Formula	Symmetry	Functional	Result	lab value
Ag2HgGeSeS3	Cm	a photodiode's simulation (drift-diffusion, with HSE06's gap and carriers and r2SCAN+rVV10's spectrum)	PD bandwidth 6.95 GHz; bandwidth-efficiency product (BEP) 5.06 GHz; saturation photocurrent density 3035.0 A/cm²; quantum efficiency at a wavelength of 940 nm 73 %	-
Ca3Mo2O7(100)	Cmc2_1	r²SCAN	ionisation energy 2.06 eV	-
BeB2	Cmcm	r²SCAN	bulk modulus B 176 GPa	BeB2 (phase not stated): bulk modulus = 163 GPa (ceramic, contains small amount of Be2B, density 2.25 g/cm3)
MnIr2(031)	Immm	r²SCAN	surface energy σ 2.04 J/m^2	-